Calculated properties

compound & space group & case & functional & remark & result \\
\hline
diamond cubic Si & Fd-3m & Zn on Si's site next to interstitial Cr, net spin 3 μB at charge +1 and 4 μB at charge 0 & DFT (r2SCAN) & such values missed their lab check & emission width at 0 K (electron capture at charge +1) 0.08 eV; emission width at 0 K (hole capture at charge 0) 0.09 eV \\
rutile SnO2 & - & sulfur dopant on an oxygen site (S(O)), spin magnetic moments of 1 and 0 μB in charge states +1 and 0, respectively & hybrid DFT (HSE06) & one charge is never the lowest (negative U); such values missed their lab check & emission width at 0 K (electron capture at charge +1) 0.44 eV \\
ZrSiO4 & I41/amd & missing oxygen atom (V(O)), spin magnetic moments of 1 and 0 μB in charge states +1 and 0, respectively & DD-r²SCAN & one charge is never the lowest (negative U); such values missed their lab check & emission width at 0 K (electron capture at charge +1) 0.61 eV; emission width at 0 K (hole capture at charge 0) 0.63 eV \\
zinc telluride ZnTe & - & tin dopant on a zinc site (Sn(Zn)), spin magnetic moments of 1 and 0 μB in charge states +1 and 0, respectively & HISS & such values missed their lab check & emission width at 0 K (electron capture at charge +1) 0.17 eV; emission width at 0 K (hole capture at charge 0) 0.15 eV \\
hexagonal La2O3 & - & carbon dopant on an oxygen site (C(O)), net spin moment: 1 μB for charge +3, 2 μB for charge +2, metastable defect configuration for charge +3 & hybrid DFT (HSE06) & one charge is never the lowest (negative U); the host also self-traps holes; such values missed their lab check & emission width at 0 K (hole capture at charge +2) 0.48 eV \\
zircon-type HfSiO4 & - & germanium dopant on a hafnium site (Ge(Hf)), spin magnetic moments of 1 and 0 μB in charge states +1 and 0, respectively & HISS & such values missed their lab check & emission width at 0 K (electron capture at charge +1) 0.64 eV \\
wurtzite AlN & P63mc & Mn on Al's site, net spin 3 μB at charge +1 and 4 μB at charge 0 & DD-r²SCAN & such values missed their lab check & emission width at 0 K (electron capture at charge +1) 0.65 eV; emission width at 0 K (hole capture at charge 0) 0.54 eV \\
indium gallium zinc oxide InGaZnO4 & P2/m & vacancy-nitrogen pair (V(Zn)–N(O)), cations ordered, O site, first shell of 2 Ga + 2 Zn with mean distance 2.03 Å, m_tot = 0 μB at q = -1 and 1 μB at q = -2, metastable (not lowest-energy) state at q = -1 & hybrid DFT (HSE06) & one charge is never the lowest (negative U); a lower electronic state was found; such values missed their lab check & emission width at 0 K (electron capture at charge -1) 0.46 eV \\
β-Ga2O3 & C2/m & Bi on Ga's site, on the Ga site with 6 O neighbours at a mean 2.00 Å, net spin 0 μB at charge +2 and 1 μB at charge +1 & DD-r²SCAN & the host also self-traps holes; such values missed their lab check & emission width at 0 K (hole capture at charge +1) 0.58 eV \\
cubic Y2O3 & Ia-3 & nitrogen dopant on an oxygen site (N(O)), spin magnetic moments of 2 and 1 μB in charge states +3 and +2, respectively & HISS & it has rearranged away from the named sites; one charge is never the lowest (negative U); such values missed their lab check & emission width at 0 K (electron capture at charge +3) 0.59 eV \\
zinc-blende ZnS & F-43m & Ge on Zn's site, net spin 0 μB at charge +2 and 1 μB at charge +1 & DD-r²SCAN & such values missed their lab check & emission width at 0 K (electron capture at charge +2) 0.40 eV; emission width at 0 K (hole capture at charge +1) 0.37 eV \\
4H-SiC & P63mc & Sc on Si's site next to a vacancy of Si, on the hexagonal site of Si and the quasi-cubic site of Si, net spin 2 μB at charge -1 and 3 μB at charge -2, in a metastable form at charge -1 & hybrid DFT (HSE06) & the same atoms are lower as another defect; may be a broken-symmetry spin state; the spin is unsure; the pair isn't bound at some charges; such values missed their lab check & emission width at 0 K (electron capture at charge -1) 0.32 eV; emission width at 0 K (hole capture at charge -2) 0.32 eV \\